Compound	Symmetry	System	Method	Result
SrLaGa2	P-1	neutral interstitial Ga, cell size N_atoms = 32	vdW-DF-cx	density of states within about 0.4 eV of the Fermi level 0.763 states/eV per atom
SrAu3Ag2	P6/mmm	-	rev-vdW-DF2	density of states within about 0.4 eV of the Fermi level 0.387 states/eV per atom
Ta3Al	Pm-3n	Zr substituting for Ta, 1 of 24 replaced	SCAN+rVV10	density of states within about 0.4 eV of the Fermi level 1.132 states/eV per atom
ordered Hf0.125Zr0.375Ti0.5N	R3m	-	PBEsol	density of states within about 0.4 eV of the Fermi level 0.372 states/eV per atom
Y9ZrIn6	P1	intermediate pair	r2SCAN+SOC	density of states within about 0.4 eV of the Fermi level 0.845 states/eV per atom
SrRuIrO6	P312	-	PBEsol	density of states within about 0.4 eV of the Fermi level 0.581 states/eV per atom; spin polarisation near the Fermi level 13.02 %; largest spin moment on one atom 0.668 μB
WTlOBr4	C2/m	neutral Br vacancy (site 1 of 2), cell size N_atoms = 28	HSE06	density of states within about 0.4 eV of the Fermi level 0.411 states/eV per atom
Ta3RhCo8	P2/m	Ti substituting for Ta (next to 10 Co and 2 Rh), 1 in 6	PBEsol	density of states within about 0.4 eV of the Fermi level 1.089 states/eV per atom